DFT results

- BiSbSSe2 [P3m1], on the lattice of InSbSSe2: optPBE-vdW (remark: without LO-TO splitting) highest optical phonon frequency at Γ 226 cm-1
- TiIrCoAl [F4̄3m, No. 216], at p = 12 GPa: SevenNet-l3i5 (machine-learned potential) (remark: without LO-TO splitting) highest optical phonon frequency at Γ 289 cm-1